According to r2SCAN on HSE06 geometries, an O vacancy neighboring H in an interstitial position in A-La2O3 (charge -3, spin 1, on the O site with 4 La at a mean 2.39 Å, about C3v symmetry, nucleus: O with 4 La at 2.30 to 2.50 Å, 2.5 Å from the atom with the most spin, mean of 3 alike) (remark: not fully relaxed; in a test radical the isotropic part was over 25% off the all-electron value) has an isotropic ¹⁷O HFCC of -3.36 MHz and an anisotropic ¹⁷O hyperfine coupling constant b (A∥ = a + 2b) of -1.39 MHz.
At the r2SCAN level, an O atom (bonded to 2 Ga and 1 Zn at 1.84 to 1.95 Å) in amorphous phase of In-Ga-Zn-O with 1:1:4 cation stoichiometry (no defects, quench #5) (remark: such values missed their lab check; a learned potential made the glass; the sign means little, as η is near 1) shows a ¹⁷O NMR quadrupolar coupling parameter C_Q of 5.36 MHz and a quadrupole asymmetry parameter η of 0.90.
According to r2SCAN+rVV10, the reaction O-AlMe2* + H2O → O-AlMe(OH)* + CH4 (co-reactant's ligand exchange; following O-H* + AlMe3 → O-AlMe2* + CH4; the grafted Al is bonded to one O and one OH of the surface) on hydroxylated m-HfO2(-111) surface with 2.3 nm⁻² terminal and 2.3 nm⁻² bridging OH (1.31 nm² supercell) (remark: charges from the smooth valence density) has a q_Bader(reacting Hf) at the TS of 2.68 e, a q_Bader(reacting Al) at the TS of 2.39 e, a q_Bader(reacting C) at the TS of -0.56 e, a q_Bader(reacting O) at the TS of -1.26 e and a q_Bader(reacting H) at the TS of 0.42 e.
According to r2SCAN, a Nb substitutional on Zr neighboring a Sr substitutional on Zr in baddeleyite (ZrO2) (energetically preferred configuration in each charge state) (remark: the pair may not be bound; the supercell may bias an open shell's anisotropy; not checked against measurements) has a linear strain dependence of the formation energy under in-plane biaxial tension on (001), defect charge -3, Fermi level pinned at the valence band edge of -336 meV/% and a slope of defect formation energy vs. tensile strain, uniaxial stress along [100], charge -3, Fermi level at the valence band edge of -195 meV/%.